Computed values

When the reaction MoF2* → MoF* + F* on Mo/Si-terminated tetragonal MoSi2(110) is calculated with rev-vdW-DF2 (remark: this method missed its lab check), the activation energy (Ea) relative to the adsorbed reactant state is 0.76 eV.

We ran optB88-vdW//rev-vdW-DF2 on the reaction SiHN(C(CH3)(NCH3))(CH3)* → SiN(C(CH3)(NCH3))(CH3)* + H* on Ni/Si-terminated NiSi(010) (axes b < a < c) (remark: the same calculation in rev-vdW-DF2 missed its lab check) and found that its activation energy (Ea) relative to the adsorbed reactant state is 0.65 eV.

When the AlHBr2* → AlBr2* + H* step on Al-terminated D0₂₃-ZrAl3(110) is calculated with RPBE//rev-vdW-DF2, the activation energy (Ea) relative to the adsorbed reactant state is 0.30 eV and the apparent activation energy relative to the gas-phase reactant is -1.33 eV.

When the reaction Rh(cod)(Cp)* → Rh(Cp)* + cod* on Rh(111) precovered with 7.6 O per nm² (1.57 nm² cell, cod: 1,5-cyclooctadiene) is calculated with r²SCAN+rVV10//rev-vdW-DF2 (remark: the same calculation in rev-vdW-DF2 missed its lab check on clean surfaces' barriers; the layer rearranges into a higher form than its reference, and a lower one may exist; the layer has a lower arrangement that the search missed; the saddle has no imaginary mode on a rigid slab; the energy of spin polarization is rev-vdW-DF2's; the search may have missed a lower arrangement of the layer; DFT didn't follow the whole path; the slab's lower magnetic state isn't used), the activation energy (Ea) relative to the adsorbed reactant state is 1.97 eV.